Computed values

According to r²SCAN, ZnMg2N2 (C2/m) has a cell parameter a of 11.13 Å, a lattice parameter b of 3.872 Å, a unit-cell parameter c of 7.378 Å, a D_calc of 3.557 g/cm3, an average nearest-neighbor distance of 1.974 Å and a lattice angle β of the conventional cell of 123.5 degrees.
According to r2SCAN+rVV10, alpha-RuI3 (R-3) has a formation energy from the elements of -0.4 eV per atom. Measurements on RuI3 (phase not stated) find a formation enthalpy of -65.7 kJ/mol, or -0.17 eV/atom (298 K).
According to PET-OMat-S (machine-learned potential), Ba2Si3 (Cmcm) has a max. Γ phonon freq. (computed cell) of 417.4 cm^-1.
According to DD-PBE0, NiBa2F6 (P-3m1) has a calculated E_gap of 9.4 eV.
According to HSE06, AlGa2InO6 (010) (C2/c) (9.0 Å thin film) has a calculated min. direct gap of 2.890 eV.
At the r²SCAN level, W substituting for Nb (site 1 of 2) in ZrNb2VN4 (Pmm2) (1 in 8) shows a near-Fermi-level density of states (DOS, window half-width ≈ 0.4 eV) of 0.361 states/eV per atom.
At the r²SCAN level, BiLi2RbCl6 (11-20) (R-3) (9.9 Å thin film) shows a calculated min. direct gap of 3.739 eV.
According to GGA-PBEsol, Co substituting for Cu in LaCuO3 (R-3c) (1 in 8) has a near-Fermi-level density of states (DOS, window half-width ≈ 0.4 eV) of 0.330 states/eV per atom, a spin polarization near EF of -26.42 %, a total magnetic moment per cell of 1.975 μB and a maximum spin magnetic moment on a single atom of 0.950 μB.